Within r2SCAN+rVV10, NiPSe3 (C2/m, No. 12) (remark: not the ground state) is found to have a highest spin moment of any atom of 1.363 Bohr magnetons.
A substitutional Re impurity at the Sc site in thortveitite (Sc2Si2O7) (C2/m, No. 12) (site fraction 1/8) was studied in GGA-PBEsol (remark: doubtful: two programs disagree under PBEsol), where its highest spin moment of any atom equals 1.191 Bohr magnetons.
Within GGA-PBEsol, the CeSI (001) surface (Pbca, No. 61) (slab thickness = 7.4 Å) is found to have a highest spin moment of any atom of 0.867 Bohr magnetons.
Within r²SCAN, Sn2MnO2Cl2 (C2/m, No. 12) (remark: not the ground state) is found to have a highest spin moment of any atom of 4.288 Bohr magnetons.
Within MVS, NiMg4O5 (C2/m, No. 12) is found to have a highest spin moment of any atom of 1.662 Bohr magnetons.
VHoO4 (I41/amd, No. 141) was studied in GGA-PBEsol, where its highest spin moment of any atom equals 3.873 Bohr magnetons.
Within r²SCAN, the (110) surface of NiAlS2 (I-42d) (3.7 Å film) is found to have a highest spin moment of any atom of 0.861 Bohr magnetons.
Within LDA+U, ilmenite TiNiO3 (R-3, No. 148) (remark: not the ground state) is found to have a highest spin moment of any atom of 1.657 Bohr magnetons. In experiments on it, the ordered moment is 2.3 μB (for Ni, neutron diffraction).
Within HSE06, the AlRuLa2O6 (11-20) surface (R-3, No. 148) (slab thickness = 8.3 Å) is found to have a highest spin moment of any atom of 0.697 Bohr magnetons.
FeScRbCl6 (P312, No. 149) was studied in vdW-DF (remark: doubtful: it relaxed to a cell whose proportions differ from the given one's by over 8%), where its highest spin moment of any atom equals 3.607 Bohr magnetons.
Within HSE06, the MnK2GeF6 (10-10) surface (R-3, No. 148) (slab thickness = 7.0 Å) is found to have a highest spin moment of any atom of 4.245 Bohr magnetons.
the VCsI3 (10-10) surface (P63/mmc, No. 194) (slab thickness = 6.9 Å) was studied in r2SCAN+D3(BJ)-ATM (remark: not the ground state), where its highest spin moment of any atom equals 2.785 Bohr magnetons.
Within r2SCAN+rVV10, the AlCoVTi (110) surface (F-43m, No. 216) (slab thickness = 4.2 Å) is found to have a highest spin moment of any atom of 2.466 Bohr magnetons.
MnV2ZrO6 (R3) was studied in r2SCAN+rVV10, where its highest spin moment of any atom equals 4.255 Bohr magnetons.
Within r²SCAN, a substitutional Ir impurity at the Sr site in Cu2SrO2 (I41/amd, No. 141) (dopant: Ir, 25%) (remark: doubtful: the result may have an error that comes from the set-up or the analysis) is found to have a highest spin moment of any atom of 1.158 Bohr magnetons.
Within GGA-PBEsol, a neutral missing Sn atom in SnSrGeO5 (C2/c, No. 15) (supercell of 32 atoms) (remark: doubtful) is found to have a highest spin moment of any atom of 0.984 Bohr magnetons.